First-principles data

DFT-LDA predicts that rock-salt SrO (space group Fm-3m) has a ΔH<sub>f</sub> of -3.1 eV atom⁻¹. In the lab, it shows a formation enthalpy of -592 kJ/mol (298 K).

r²SCAN predicts that NaLuO2 (space group R-3m) has a ΔH<sub>f</sub> of -3.1 eV atom⁻¹.

HSE gives ZnPbLi<sub>2</sub>O<sub>4</sub> (space group I-42m, #121) a calculated minimum direct energy gap of 2.25 eV.

r2SCAN+U predicts that Sr2CuFeO6 (space group Fm-3m) has a volume per atom of 11 Å³/atom.

r²SCAN predicts that Ca4IrAl3Si2 (space group Amm2) has a volume per atom of 23 Å³/atom.

HSE gives CsSiHSe (space group P2<sub>1</sub>/m, #11) a calculated minimum direct energy gap of 1.45 eV.

r2SCAN+rVV10 predicts that Rh<sub>2</sub>CsSb<sub>2</sub> (space group I4/mmm, #139) has a magnetic moment of 0.0 Bohr magnetons per atom.

VASP (PBEsol with hybrid band edges) predicts that WS2, doped with 10^20.6 cm⁻³ Ta, grown at 600 °C with anion share 0.6 (remark: an upper limit) has a log₁₀ of the charge carried by compensating defects in e per cm³ of 12.

r²SCAN predicts that MgTa2O6 (space group P42/mnm) has a magnetic moment of 0.0 Bohr magnetons per atom.

r²SCAN predicts that orthorhombic InLuBaO₄ (space group Pnma) has a calculated density of 8.01 g/cm³.

the study of a defect (r2SCAN+rVV10, against HSE06's band edges, with one trapped carrier's self-interaction removed) gives a substitutional Pb impurity at the Bi site (Pb<sub>Bi</sub>) in BiCl<sub>3</sub> (bismuth chloride) (space group Fddd, #70) a defect formation energy at mid-gap under the most favorable growth conditions of 0.55 eV.

vdW-DF-cx predicts that Ac<sub>2</sub>TlI<sub>2</sub> (space group P-3m1, #164) has a volume per atom of 42 Å³/atom.